DFT-PBEsol run on RuS2 in P42/mnm finished: electronic density of states near the Fermi level (within about 0.2 eV) = 0.376 states/eV per atom
r2SCAN+rVV10+SOC run on RhAg2CsF6 in No. 148, -0.8% strain applied along the [11-20] axis finished: average volume per atom = 17 Å³ per atom